HSE predicts that interstitial P in YAG (Y3Al5O12) [Ia-3d] (remark: a lower state may be missing; this method missed its lab check) has a highest stable charge of 5 e.

HSE predicts that a Naᵢ center in diamond (C) (remark: the carriers may be the host's own; a lower state may be missing; a further charge may be stable; this method missed its lab check) has a highest stable charge of 1 e and a lowest stable charge of 0.00 e.

r2SCAN with HSE06 band edges predicts that a Siᵢ center in HfZrO₄ [No. 4] (ordered alloy) (remark: a lower state may be missing; a further charge may be stable) has a highest stable charge of 4 e.

r2SCAN with HSE06 band edges predicts that a Fᵢ center in ZnO (remark: a lower state may be missing; a further charge may be stable) has a highest stable charge of 0.00 e and a lowest stable charge of -1 e.

HSE gives Fe on B's site in BN [F-43m] (remark: this method missed its lab check) a highest stable charge of 1 e and a lowest stable charge of -1 e.

HSE gives interstitial Zn in ZrO2 [P42/nmc] (remark: a further charge may be stable; a lower state may be missing; this method missed its lab check) a highest stable charge of 2 e and a lowest stable charge of 0.00 e.

r2SCAN with HSE06 band edges predicts that a Ruᵢ center in AlN (remark: a lower state may be missing) has a highest stable charge of 3 e and a lowest stable charge of -2 e.

DD-RSH-CAM gives Co on In's site in zinc-blende InP [F-43m] (remark: a further charge may be stable; this method missed its lab check) a highest stable charge of 0.00 e and a lowest stable charge of -1 e.

HSE predicts that a Sb(S) center in 2H-MoS₂ (remark: not checked against measurements) has a highest stable charge of 0.00 e and a lowest stable charge of -1 e.

DD-RSH-CAM predicts that interstitial As in zinc-blende GeSi [F-43m] (remark: a lower state may be missing; this method missed its lab check) has a highest stable charge of 1 e and a lowest stable charge of -1 e.

HSE predicts that a Znᵢ center in 2H-MoTe₂ [No. 194] (remark: a further charge may be stable; a lower state may be missing; this method missed its lab check) has a highest stable charge of 2 e and a lowest stable charge of 0.00 e.

r2SCAN with HSE06 band edges gives a Ptᵢ center in 3C-SiC (remark: a lower state may be missing; a further charge may be stable) a highest stable charge of 2 e and a lowest stable charge of 0.00 e.

HSE gives a Cl(O) center in MgAl₂O₄ spinel [No. 227] (remark: a further charge may be stable; this method missed its lab check) a highest stable charge of 1 e and a lowest stable charge of 0.00 e.

HSE gives a Nb(Hf) center in HfSiO₄ [No. 141] (remark: this method missed its lab check) a highest stable charge of 1 e and a lowest stable charge of -1 e.

DD-RSH-CAM predicts that a Moᵢ center in wurtzite CdSe [No. 186] (remark: a lower state may be missing; a further charge may be stable; this method missed its lab check) has a highest stable charge of 3 e and a lowest stable charge of 0.00 e.

HSE predicts that a Cl(N) center in Si₂ON₂ [No. 36] has a highest stable charge of 2 e and a lowest stable charge of -2 e.

r2SCAN with HSE06 band edges gives an Al(Ti) center in rhombohedral BaTiO₃ (remark: this method missed its lab check) a highest stable charge of 1 e and a lowest stable charge of -1 e.

DD-RSH-CAM predicts that Ru on W's site in 2H-WSe2 [P63/mmc] has a highest stable charge of 1 e.

r2SCAN+rVV10 with HSE06 band edges gives B on the Zn site in zinc-blende ZnTe (remark: a further charge may be stable; this method missed its lab check) a highest stable charge of 1 e and a lowest stable charge of -1 e.

DD-RSH-CAM gives Cl on O's site in hexagonal La2O3 [P-3m1] (on the 1a site with 6 La + 6 O neighbours at a mean 2.94 Å) (remark: a lower state may be missing; a further charge may be stable; this method missed its lab check) a highest stable charge of 1 e.

r2SCAN with HSE06 band edges predicts that a Ba(Sc) center in ScAl₇N₈ [No. 8] (ordered alloy) (remark: a further charge may be stable; this method missed its lab check) has a highest stable charge of 2 e and a lowest stable charge of -1 e.

r2SCAN with HSE06 band edges predicts that a Bᵢ center in rutile MgF₂ [No. 136] (remark: a lower state may be missing) has a highest stable charge of 3 e and a lowest stable charge of -1 e.

HSE predicts that interstitial K in beta-Ga2O3 [C2/m] (remark: a lower state may be missing; this method missed its lab check) has a highest stable charge of 1 e and a lowest stable charge of 0.00 e.

HSE predicts that an Alᵢ center in α-quartz SiO₂ (remark: a lower state may be missing; this method missed its lab check) has a highest stable charge of 3 e and a lowest stable charge of -1 e.